Simulation summary

reaction Ru(CH2CHCHCH2)(PhEt)* → Ru(cyclo[C(CHCH3)CHCHCHCHCH])(CH2CHCHCH2)* + H* on Ru(10-11), PhEt: ethylbenzene / RPBE//rev-vdW-DF2 (remark: the barrier may be far too high, as the path may not begin at the reactant's lowest pose) / barrier height from the adsorbed reactant to the transition state: 0.96 eV / transition-state energy referenced to the vapour-phase reactant: -1.00 eV
the reaction SiF(CH3)2* → Si(CH3)2* + F* on Mo(110) / rev-vdW-DF2 (remark: this method missed its lab check) / barrier height from the adsorbed reactant to the transition state: 0.51 eV
NH₂NH(ads) → NHNH(ads) + H(ads) on the Rh(111) surface / rev-vdW-DF2 (remark: this method missed its lab check) / barrier height from the adsorbed reactant to the transition state: 1.06 eV